Calculated properties

Q: What does DFT (PBEsol) give for a (010)-oriented surface of Al₂PtTa [Pmc2₁] (11.3 Å film)?
A: The surface energy is 2.50 J/m².

When SiO2 (phase not stated) is measured, the mean surface energy is 0.2577 J/m² (powder, filler surface in air, sum of dispersion and polar components, gravimetric wetting measurement).
Task: estimate the DFT (LDA) result for a (100)-oriented surface of stishovite (SiO₂) (10.5 Å film) (remark: doubtful: it includes the strain energy of another functional's geometry).
Answer: surface energy 1.65 J/m²